Ti5Al11 in P4mm by optB88-vdW => average DOS within approximately ±0.4 eV of the Fermi level 0.473 states/eV per atom
Ba3CaRu2S9 in P-3m1 by SCAN => average DOS within approximately ±0.4 eV of the Fermi level 0.719 states/eV per atom
Zr4CN3 in Cmmm by DFT (r2SCAN) => crystallographic density Dx 7.054 g/cc, average nearest-neighbor distance 2.301 Å, a-axis lattice constant 6.537 Å, cell parameter along the b axis 9.240 Å, lattice parameter c 3.266 Å, mean bond length between the Zr site and its 6 nearest neighbours 2.310 Å
ScRhGa in Pnma by v2-sregTM => calculated E_gap 0.00 eV
ordered Ag2In0.5Ga0.5 in Cmcm, biaxial ε∥ = -0.5%, (100) plane by DFT (PBEsol) => average DOS within approximately ±0.4 eV of the Fermi level 0.235 states/eV per atom, total energy per atom referenced to zero strain 0.419 meV atom⁻¹, mean in-plane stress σ∥ (positive = tensile) -0.929 GPa
Pb5CdSe3S3 in P4/mmm by SOGGA => single-crystal elastic constant C44 14.73 GPa, Poisson's ratio from the Hill-averaged bulk and shear moduli 0.288, vL (polycrystal) 3.478 km s⁻¹, isotropic aggregate VS 1.898 km s⁻¹, Debye temperature derived from elastic moduli 213.2 K
Re3S3Se2Te in Cm by r2SCAN+D3(BJ) => mean bond length between the Re site and its 6 nearest neighbours 2.491 Å
ordered PbS0.2Se0.4Te0.4 in R-3m, R-3m-type order, 14% pairs of dissimilar atoms by MACE-MPA-0 (machine-learned potential) => heat of formation -0.50 eV/atom
CrRh4CuAl2 in P4/mmm by DFT (r2SCAN) => magnetic moment per atom 0.29 μB per atom
BaPbAu2As2 in P-3m1 by hybrid DFT (HSE06) => average DOS within approximately ±0.2 eV of the Fermi level 0.096 states/eV per atom
C4H20Cl6Ir2O6 in P-1, under an applied pressure of 2 GPa by r2SCAN+D3(BJ) (remark: doubtful) => hole eff. mass (directional harmonic avg.) 4.975 m₀
Rb3KIn4Bi4H4 in R3m, on the lattice of Rb3KIn4Sb4H4 by hybrid DFT (HSE06) => calculated E_gap 0.62 eV
SrZrSb in I4/mmm, biaxial ε∥ = +2.4%, (001) plane by DFT (LDA) => average DOS within approximately ±0.2 eV of the Fermi level 0.965 states/eV per atom, mean in-plane stress σ∥ (positive = tensile) 2.485 GPa
CsCdCoH6 in P312, under an applied pressure of 6 GPa by hybrid DFT (HSE06) => ΔV/V0 -13.34 %
CH4N2S (thiourea) in P4/nmm by RS-DDH => calculated E_gap 6.51 eV
C16H48Ge4Al2P2 in P-1 by evGW0@r2SCAN => calculated E_gap 6.55 eV
Ba3V2O3S4 in P63 by r2SCAN+rVV10 => average DOS within approximately ±0.4 eV of the Fermi level 0.172 states/eV per atom, spin polarisation near the Fermi level 99.33 %, maximum local spin moment 1.861 μB
Mn2SnPb3 in Fmm2, biaxial ε∥ = +2.4%, (001) plane by DFT (r2SCAN) => average DOS within approximately ±0.2 eV of the Fermi level 0.638 states/eV per atom, spin polarisation near the Fermi level -37.13 %, maximum local spin moment 3.830 μB
KAcCl4 in Fd-3m by hybrid DFT (HSE06) => total energy with respect to the P4/mmm-ordered phase 38.58 meV atom⁻¹
Sn3Ta2SSe9 in P3m1 by rev-vdW-DF2 => average DOS within approximately ±0.4 eV of the Fermi level 0.303 states/eV per atom
SnHg4S2Te3 in I4mm by DFT (r2SCAN) => average DOS within approximately ±0.2 eV of the Fermi level 0.347 states/eV per atom
Sn2CrTe2F2 in P-4m2, biaxial ε∥ = +1.5%, (001) plane by DFT (r2SCAN) (remark: not the ground state) => volume per atom 23.6 Å^3/atom
Mg2MnSe3 in Imm2, under an applied pressure of 4 GPa by MS2 => electron effective mass 0.95 m₀
LiHf2Cl6 in P-31m, under an applied pressure of 2 GPa by hybrid DFT (HSE06) => calculated E_gap 0.00 eV